Simulation summary

[r²SCAN] W₂C [#162], magnesium impurity atoms dissolved, Δμi ≤ 0 and vacancy E_f ≥ 0 as the only bounds on the rich limits, no limits from other compounds (remark: not checked against measurements): equilibrium activation energy for diffusion by the interstitial mechanism, relative to its most stable site (W-rich limit) = 6.88 eV, equilibrium activation energy for diffusion by the interstitial mechanism, relative to its most stable site (C-rich limit) = 6.92 eV
[optB86b-vdW on r²SCAN geometries] CoSi₂ [#225], cadmium impurity atoms dissolved, Δμi ≤ 0 and vacancy E_f ≥ 0 as the only bounds on the rich limits, no limits from other compounds (remark: not checked against measurements): equilibrium activation energy for diffusion by the interstitial mechanism, relative to its most stable site (Co-rich limit) = 4.05 eV, equilibrium activation energy for diffusion by the interstitial mechanism, relative to its most stable site (Si-rich limit) = 3.38 eV
[r²SCAN] Ta₄N₅ [#87], manganese impurity atoms dissolved, Δμi ≤ 0 and vacancy E_f ≥ 0 as the only bounds on the rich limits, no limits from other compounds (remark: not checked against measurements): equilibrium activation energy for diffusion by the interstitial mechanism, relative to its most stable site (Ta-rich limit) = 5.38 eV, equilibrium activation energy for diffusion by the interstitial mechanism, relative to its most stable site (N-rich limit) = 6.54 eV
[optB86b-vdW on r²SCAN geometries] ZrB2 [P6/mmm], dissolved V, rich limits set by the pure elements or spontaneous vacancies, ignoring other compounds (remark: not checked against measurements; may not be converged with the cell's size; this route is in doubt): equilibrium activation energy for diffusion by the interstitial mechanism, relative to its most stable site (Zr-rich limit) = 8.98 eV, equilibrium activation energy for diffusion by the interstitial mechanism, relative to its most stable site (B-rich limit) = 12.14 eV
[r²SCAN] MoN [#62], magnesium impurity atoms dissolved, Δμi ≤ 0 and vacancy E_f ≥ 0 as the only bounds on the rich limits, no limits from other compounds (remark: not checked against measurements; the perfect host can distort, which makes this less sure; this route is in doubt): equilibrium activation energy for diffusion by the interstitial mechanism, relative to its most stable site (Mo-rich limit) = 9.71 eV, equilibrium activation energy for diffusion by the interstitial mechanism, relative to its most stable site (N-rich limit) = 10.74 eV
[RPBE on r²SCAN geometries] TiB2 [P6/mmm], dissolved Mg, rich limits set by the pure elements or spontaneous vacancies, ignoring other compounds (remark: not checked against measurements; may not be converged with the cell's size; this route is in doubt): equilibrium activation energy for diffusion by the interstitial mechanism, relative to its most stable site (Ti-rich limit) = 9.14 eV, equilibrium activation energy for diffusion by the interstitial mechanism, relative to its most stable site (B-rich limit) = 12.25 eV
[PBEsol on r²SCAN geometries] Nb4N3 [I4/mmm], dissolved Os, rich limits set by the pure elements or spontaneous vacancies, ignoring other compounds (remark: not checked against measurements): equilibrium activation energy for diffusion by the interstitial mechanism, relative to its most stable site (Nb-rich limit) = 6.36 eV, equilibrium activation energy for diffusion by the interstitial mechanism, relative to its most stable site (N-rich limit) = 8.40 eV
[optB86b-vdW on r²SCAN geometries] Ti2N [P42/mnm], dissolved Ga, rich limits set by the pure elements or spontaneous vacancies, ignoring other compounds (remark: not checked against measurements): equilibrium activation energy for diffusion by the interstitial mechanism, relative to its most stable site (Ti-rich limit) = 1.19 eV, equilibrium activation energy for diffusion by the interstitial mechanism, relative to its most stable site (N-rich limit) = 2.80 eV